Calculated properties

Q: What does r²SCAN give for mercury(II) metavanadate (P-1, #2)?
A: The optical dielectric constant is 4.94.

Task: estimate the r²SCAN result for HfZnF₆ (R-3, #148).
Answer: optical dielectric constant 2.20, frequency of the softest optical mode at the Brillouin-zone center 90 1/cm and highest optical phonon frequency for q → 0 including the nonanalytic term 652 1/cm

Q: What does r²SCAN give for AuKS₂ (P4/mbm, #127)?
A: The optical dielectric constant is 5.98, the frequency of the softest optical mode at the Brillouin-zone center is 24 1/cm and the highest optical phonon frequency for q → 0 including the nonanalytic term is 357 1/cm.

Q: What does HSE06 give for Zr₂PbBaO₆ (R3, #146)?
A: The optical dielectric constant is 4.69, the frequency of the softest optical mode at the Brillouin-zone center is 34 1/cm and the highest optical phonon frequency for q → 0 including the nonanalytic term is 810 1/cm.

Task: estimate the r²SCAN result for Ba2ZrSeS3 (Immm).
Answer: optical dielectric constant 6.72

Task: estimate the r²SCAN result for TaAcO₄ (Cmc2₁, #36).
Answer: optical dielectric constant 4.53, frequency of the softest optical mode at the Brillouin-zone center 37 1/cm, highest optical phonon frequency for q → 0 including the nonanalytic term 824 1/cm and mean polar phonon frequency 85 1/cm

Task: estimate the r²SCAN result for InCs₃F₆ (Fm-3m, #225).
Answer: optical dielectric constant 2.18, frequency of the softest optical mode at the Brillouin-zone center -76 1/cm and highest optical phonon frequency for q → 0 including the nonanalytic term 509 1/cm

Q: What does r²SCAN give for SnPtZr (F-43m, #216)?
A: The optical dielectric constant is 15.59, the frequency of the softest optical mode at the Brillouin-zone center is 165 1/cm and the highest phonon frequency is 206 1/cm.

Q: What does r²SCAN give for LaMoN3 (R3c)?
A: The optical dielectric constant is 11.80, the frequency of the softest optical mode at the Brillouin-zone center is 93 1/cm and the highest optical phonon frequency for q → 0 including the nonanalytic term is 942 1/cm.

Q: What does r²SCAN give for Sm3WO6(BO3) (P63)?
A: The optical dielectric constant is 4.14, the frequency of the softest optical mode at the Brillouin-zone center is 90 1/cm, the highest optical phonon frequency for q → 0 including the nonanalytic term is 1365 1/cm and the mean polar phonon frequency is 211 1/cm.

Q: What does r²SCAN give for reedmergnerite (NaSi₃BO₈)?
A: The optical dielectric constant is 2.46, the wavenumber of the softest optical phonon is 84 1/cm, the highest optical phonon frequency for q → 0 including the nonanalytic term is 1252 1/cm and the 1/ε∞ − 1/ε_0 is 0.233.

Task: estimate the r²SCAN result for NaLiBa2F6 (Fm-3m).
Answer: optical dielectric constant 2.44, wavenumber of the softest optical phonon -79 1/cm and highest optical phonon frequency for q → 0 including the nonanalytic term 509 1/cm

Task: estimate the r²SCAN result for WMg₃O₆ (R3, #146).
Answer: optical dielectric constant 3.84, frequency of the softest optical mode at the Brillouin-zone center 192 1/cm and highest optical phonon frequency for q → 0 including the nonanalytic term 831 1/cm

Task: estimate the r²SCAN result for gallium trifluoride (R-3c, #167).
Answer: optical dielectric constant 2.23, frequency of the softest optical mode at the Brillouin-zone center 146 1/cm, highest optical phonon frequency for q → 0 including the nonanalytic term 666 1/cm and mean polar phonon frequency 241 1/cm

Task: estimate the r²SCAN result for LaTl₂LiCl₆ (Fm-3m, #225).
Answer: optical dielectric constant 3.44

Task: estimate the r²SCAN result for KSb₃O₅ (P2₁/c, #14).
Answer: optical dielectric constant 3.89, frequency of the softest optical mode at the Brillouin-zone center 35 1/cm, highest optical phonon frequency for q → 0 including the nonanalytic term 731 1/cm and mean polar phonon frequency 114 1/cm

Task: estimate the r²SCAN result for thallium(I) perrhenate (Cmc2₁, #36).
Answer: optical dielectric constant 3.31, frequency of the softest optical mode at the Brillouin-zone center 7 1/cm and highest optical phonon frequency for q → 0 including the nonanalytic term 993 1/cm

Q: What does r²SCAN give for NbBO4 (I41/amd)?
A: The optical dielectric constant is 5.46.

Task: estimate the r²SCAN result for tribasic sodium phosphate (Pmn2₁, #31).
Answer: optical dielectric constant 2.17, wavenumber of the softest optical phonon 80 1/cm, highest optical phonon frequency for q → 0 including the nonanalytic term 1095 1/cm and 1/ε∞ − 1/ε_0 0.239

Q: What does r²SCAN give for zirconium phosphite (P-3m1, #164)?
A: The optical dielectric constant is 2.90, the wavenumber of the softest optical phonon is -29 1/cm, the highest optical phonon frequency for q → 0 including the nonanalytic term is 2527 1/cm, the maximum principal refractive index n_max is 1.74 and the largest principal component of the Born dynamical charge on zirconium is 6.24 e.

Q: What does r²SCAN give for NbScCa₂O₆ (R3, #146)?
A: The optical dielectric constant is 4.40, the frequency of the softest optical mode at the Brillouin-zone center is 161 1/cm, the highest optical phonon frequency for q → 0 including the nonanalytic term is 802 1/cm and the mean polar phonon frequency is 235 1/cm.

Task: estimate the r²SCAN result for Hf₃Cl₁₀ (C2/m, #12).
Answer: optical dielectric constant 4.20

Task: estimate the r²SCAN result for trisodium trithioarsenite (R3c, #161).
Answer: optical dielectric constant 4.22, frequency of the softest optical mode at the Brillouin-zone center 74 1/cm, highest optical phonon frequency for q → 0 including the nonanalytic term 370 1/cm and mean polar phonon frequency 107 1/cm

Q: What does HSE06 give for Ba2CaB6O12 (R-3)?
A: The optical dielectric constant is 2.62, the frequency of the softest optical mode at the Brillouin-zone center is 89 1/cm and the highest optical phonon frequency for q → 0 including the nonanalytic term is 1554 1/cm.